DFT results

Crystal	Space group	System	Functional	Remark	Result
Hg₂Ta₂O₇ pyrochlore	-	(211)-oriented surface	r2SCAN+rVV10	may be polar	surface energy per unit area 1.52 J m⁻²
K2Gd4MgHf2O12	C2/c	-	HSE	-	calculated band gap Eg 5.19 eV
Co-Ru-Al compound Co₂RuAl₃	No. 164	-	r2SCAN, from the Fermi surface	-	⟨ωp⟩ 5.08 eV
niobium tungsten boride Nb₂WB₂	No. 127	(201)-oriented surface	r²SCAN	-	WF 4.48 eV
Zr2As	P4/nmm	-	r2SCAN+rVV10	-	net magnetization 0.00 μ_B/atom
yttrium gallium thorium sulfide Y₄GaThS₄	No. 87	(110)-oriented surface	GGA-PBEsol	-	WF 2.46 eV
Li3Fe13Co32Sn14P2	P-4m2	-	r²SCAN	-	mean atomic volume 12.8 Å^3/atom
sodium bismuth rhenium oxide NaBi₄ReO₁₀	No. 2	-	HSE	-	calculated min. direct gap 2.67 eV; crystallographic density Dx 8.74 g/cm3